DFT results

We ran r²SCAN with semicore states on a Ga atom (bonded to 6 O at 1.93 to 2.25 Å) in a-Ga-Zn-O (cation ratio Ga:Zn = 5:1) (quenched structure 6, no defects) (remark: such values missed their lab check; a learned potential made the glass) and found that its ⁷¹Ga quadrupolar coupling constant C_Q is 14.5 MHz.
We ran LAK on r²SCAN geometries on a Ga atom (bonded to 4 O; to 5 O without the defect; 2.27 Å from the defect) at an O vacancy holding one H (charge +1; as H on metal; the missing O was bonded to 3 Ga; nearest metals Ga at 1.8 Å, Ga at 2.2 Å, Ga at 2.3 Å, Ga at 3.1 Å and Ga at 3.6 Å) in amorphous Ga2O3 (remark: such values missed their lab check; a learned potential made the glass) and found that its ⁷¹Ga quadrupolar coupling constant C_Q is 18.3 MHz.
When a Ga atom (bonded to 4 O at 1.83 to 1.87 Å) (the lower in coupling of 2 such) in a-Ga-Zn-O (cation ratio Ga:Zn = 2:1) (quenched structure 5, no defects) is calculated with LAK on r²SCAN geometries (remark: such values missed their lab check; a learned potential made the glass), the ⁷¹Ga quadrupolar coupling constant C_Q is -12.8 MHz.
When a Ga atom (bonded to 4 O at 1.81 to 1.95 Å) (the lower in coupling of 2 such) in a-Ga-Zn-O (cation ratio Ga:Zn = 1:1) (quenched structure 5, no defects) is calculated with LAK on r²SCAN geometries (remark: such values missed their lab check; a learned potential made the glass), the ⁷¹Ga quadrupolar coupling constant C_Q is -17.8 MHz.
When a Ga atom (bonded to 4 O; to 5 O without the defect; 3.43 Å from the defect) at an O vacancy (charge +2; the missing O was bonded to 1 In and 2 Ga; nearest metals Ga at 2.4 Å, Ga at 2.6 Å, In at 2.6 Å, In at 3.0 Å and Ga at 3.1 Å) in a-In-Ga-O (cation ratio In:Ga = 1:5) is calculated with LAK on r²SCAN geometries (remark: such values missed their lab check; a learned potential made the glass; includes a lasting rearrangement of the glass), the ⁷¹Ga quadrupolar coupling constant C_Q is -9.2 MHz.
When a Ga atom (bonded to 4 O; 2.92 Å from the defect) at an O vacancy (charge 0; the missing O was bonded to 2 Ga and 1 Zn; nearest metals Zn at 1.3 Å, Ga at 1.5 Å, Ga at 2.9 Å, Ga at 3.2 Å and Ga at 3.3 Å) in amorphous multicomponent oxide with In, Ga and Zn cations in a mole ratio of 1:4:1 is calculated with HSE06 on r²SCAN geometries (remark: such values missed their lab check; a learned potential made the glass), the ⁷¹Ga quadrupolar coupling constant C_Q is -24.0 MHz.
When a Ga atom (with a share of the trapped electrons; neighbours O at 1.85, 1.92 and 1.97 Å; nearest metal Zn at 2.44 Å; 1.44 Å from the defect) at an O vacancy with one H 2.4 Å away (charge -1; as H on metal; the missing O was bonded to 3 Ga; the metals nearest to the vacant site are Ga at 1.4 Å, Zn at 2.0 Å, Ga at 2.3 Å, Zn at 3.0 Å and Ga at 3.2 Å) in amorphous multicomponent oxide with In, Ga and Zn cations in a mole ratio of 1:2:1 is calculated with LAK on r²SCAN geometries (remark: such values missed their lab check; a learned potential made the glass; metals trap two of the electrons, and in HSE06 such forms are almost never as stable as charge +1), the ⁷¹Ga quadrupolar coupling constant C_Q is -31.2 MHz and the electric-field-gradient (EFG) asymmetry η is 0.29.
We ran HSE06 on r²SCAN geometries on a Ga atom (bonded to 4 O; 3.53 Å from the defect) at an O vacancy with one H 2.7 Å away (charge -1; as H on metal; the missing O was bonded to 1 In and 2 Ga; the metals nearest to the vacant site are Ga at 0.8 Å, In at 2.3 Å, Ga at 2.8 Å, Ga at 3.2 Å and Ga at 3.5 Å) in a-In-Ga-O (cation ratio In:Ga = 1:2) (remark: such values missed their lab check; a learned potential made the glass; metals trap two of the electrons, and in HSE06 such forms are almost never as stable as charge +1) and found that its ⁷¹Ga quadrupolar coupling constant C_Q is 15.8 MHz.
We ran HSE06 on r²SCAN geometries on a Ga atom (bonded to 4 O; 3.17 Å from the defect) at an O vacancy (charge +2; the missing O was bonded to 3 In and 1 Ga; nearest metals In at 2.4 Å, In at 2.5 Å, Ga at 2.7 Å, In at 2.7 Å and Ga at 3.2 Å) in a-In-Ga-O (cation ratio In:Ga = 1:1) (remark: such values missed their lab check; a learned potential made the glass; the structure isn't a minimum in HSE06) and found that its ⁷¹Ga quadrupolar coupling constant C_Q is 10.6 MHz.